First-principles data

According to LAK on r2SCAN geometries, a Ga atom (bonded to 4 O; 2.95 Å from the defect) at an O vacancy holding two H (charge 0; as two H on metals; the missing O was bonded to 1 In, 1 Ga and 1 Zn; nearest metals Ga at 2.0 Å, Zn at 2.2 Å, In at 2.2 Å, Ga at 3.0 Å and Zn at 3.7 Å) in reduced-density amorphous InGaZnO₄ (ρ = 4.75 g cm⁻³) (remark: such values missed their lab check; a learned potential made the glass) has a C_Q (e²qQ/h) of ⁷¹Ga of -12.3 MHz.